First-principles data

bare non-crystalline InGaZnO₄, O atom (bonded to C, and to Zn of the surface) of intact adsorbed Mo(CO)6, coverage 0.86 per nm²
functional: r2SCAN on r2SCAN+rVV10 geometries
remark: one small patch, and a learned potential made the glass
Bader charge of O (ground state): -1.20 e
Bader charge of O (with the core hole, counting its charge): -0.74 e
adsorbate's gain of Bader electrons with the core hole (which overstates the charge transfer): 0.09

ZrHfO₄ [Pc], carbon incorporated on the oxygen sublattice next to a hydrogen interstitial (C_O–Hᵢ), polar orthorhombic phase, Hf and Zr in alternate (001) planes, charge -1, on the O site with 2 Hf at 2.12 to 2.24 Å and 2 Zr at 2.15 to 2.26 Å, atom: O with 2 Hf at 2.08 to 2.21 Å, 2 Zr at 2.19 to 2.33 Å and 1 C at 2.62 Å, 2.3 Å from the defect
functional: r²SCAN
Bader charge of O (ground state): -1.34 e
change in the Bader charge of O (from the perfect crystal): 0.00 e

dried amorphous SiO2, with strained, exposed Si and 1.4 free OH per nm², surface O atom (bonded to Si, and to Si of the adsorbate; level with the adsorbate-free surface's top heavy atom) beside reacted SiPh(OMe)3 (split into C8H11O2Si (on O) and CH3O (on Si)), coverage 0.69 per nm²
functional: r2SCAN on r2SCAN+rVV10 geometries
remark: one small patch, and a learned potential made the glass; the surface is metastable, as it has a lower form; other products may be lower
Bader charge of O (ground state): -1.62 e
Bader charge of O (with the core hole, counting its charge): -0.91 e

alpha-Al₂O₃ [R3̄c], palladium incorporated on the aluminum sublattice (PdAl), charge -3
functional: r²SCAN
Bader charge of O (one atom 4.2 Å from the defect's centre): -1.66 e

monoclinic HfO₂, copper interstitial (Cuᵢ), charge -1
functional: r²SCAN
Bader charge of O (mean over 2 atoms 2.0 Å from the defect's centre): -1.29 e
Bader charge of O (mean over 2 atoms 2.4 Å from the defect's centre): -1.36 e
Bader charge of Hf (one atom 2.5 Å from the defect's centre): 2.46 e
Bader charge of Hf (one atom 2.6 Å from the defect's centre, the lower in value of 2 sorts there): 2.48 e
Bader charge of Hf (one atom 2.6 Å from the defect's centre, the higher in value of 2 sorts there): 2.59 e
Bader charge of Hf (mean over 2 atoms 2.8 Å from the defect's centre): 2.59 e

bixbyite In₂O₃ [Ia3̄], silver incorporated on the indium sublattice (AgIn), charge +2, on the In site with 6 O at 2.18 Å
functional: r²SCAN
Bader charge of O (mean over 6 atoms 2.0 Å from the defect's centre): -1.06 e
Bader charge of In (mean over 6 atoms 3.4 Å from the defect's centre): 1.93 e
Bader charge of In (mean over 3 atoms 3.9 Å from the defect's centre): 1.93 e
Bader charge of O (mean over 2 atoms 4.5 Å from the defect's centre): -1.26 e

monoclinic Ga₂O₃, phosphorus incorporated on the oxygen sublattice (PO), charge +1, on the O site with 3 Ga at 1.84 to 1.94 Å, atom: O with 1 P at 1.74 Å and 2 Ga at 2.00 Å, 1.7 Å from the defect
functional: r²SCAN
Bader charge of O (ground state): -1.39 e
change in the Bader charge of O (from the perfect crystal): -0.09 e

Ru(0001)–amorphous SiO₂–Ru(0001) junction with O added at an areal density of 1.1 nm⁻², O atom (bonded to 2 Si at 1.60 to 1.62 Å with an angle of 157°; 3.8 Å into the amorphous SiO2 from the electrode's outer plane) in a stack
functional: r²SCAN
remark: one small model of the interface
Bader charge of O (ground state): -1.68 e
gain of electrons on the atom with a core hole (in the bands within about 1 eV of the Fermi level): 0.00